Computed values

r²SCAN predicts that a neutral Ti vacancy in HfZr2TiN4 (C2/m) (32-atom cell, from the pure elements) has a defect formation energy of 2.3 eV.
LDA predicts that CsRbSnBr6 (F-43m) has a volume of 32 Å³ per atom.
r²SCAN gives a Mn atom occupying a Co lattice site (Mn_Co) in CoIr3 (Imm2, orthorhombic) (substitution level 1/9) a density of states within about 0.4 eV of the Fermi level of 0.872 states/eV per atom, a spin polarisation near the Fermi level of -12.10 %, a net spin moment of the cell of 27.62 μB and a largest spin moment on one atom of 3.529 μB.
r²SCAN predicts that AgPd2Ca2(100) surface (Immm, orthorhombic) (film thickness 8.9 Å) has a surface energy of 1.0 J/m².
optB88-vdW gives half-Heusler yttrium palladium bismuthide a computed gap between filled and empty levels of 0.000 eV.
r²SCAN gives Sr2CdAg4Ga3 (P-4m2) a volume of 23 Å³ per atom.
r²SCAN gives NiRhLaP2 (P4/nmm, tetragonal) a density of states within about 0.2 eV of the Fermi level of 0.361 states/eV per atom.
GGA-PBEsol gives a neutral As antisite on the Sb site (As_Sb) (next to 4 Ga) in Ga5In2As2Sb5 (Imm2, orthorhombic) (28-atom cell, chemical potentials of the pure elements) a defect formation energy of -0.2 eV.
GGA-PBEsol gives CrMo4V4(110) surface (I4/mmm, tetragonal) (film thickness 6.4 Å) a computed band gap of 0.0 eV.
HSEsol predicts that an As atom occupying an O lattice site (As_O) (next to 2 Zr) in Ruddlesden-Popper ZrBa2O4 (substitution level 1/20) (remark: doubtful: the cells may be in different spin or electronic states, so their differences needn't come from the stated change) has a computed widest gap near the Fermi level of 1.652 eV and a computed gap between filled and empty levels of 1.375 eV.
optB88-vdW predicts that AuIr2Si2(101) surface (I4/mmm, tetragonal) (film thickness 6.9 Å) (remark: doubtful: it includes the strain energy of another functional's geometry) has a surface energy of 2.2 J/m².
r²SCAN predicts that IrCs3F6(010) surface (C2/m, monoclinic) (film thickness 12.8 Å) has an electron affinity of 1.0 eV.